{"compound": "PbCdO2(0 1 0) surface", "space_group": "No. 11", "system": "4.0 Å thick", "method": "GGA-PBEsol", "ionization potential [eV]": 5.1}
{"compound": "rock-salt magnesium sulphide(1 1 0) surface", "system": "14.6 Å thick", "method": "PBEsol+D3(BJ)", "ionization potential [eV]": 4.8}